Calculated properties

rev-vdW-DF2 gives RuAg₂SOF₄ (Cm) (remark: doubtful: the cell and its end members may not have kept one structure) an energy of mixing from RuAg2O2F4 and RuAg2S2F4 in the C2/m structure of 58.76 meV/atom.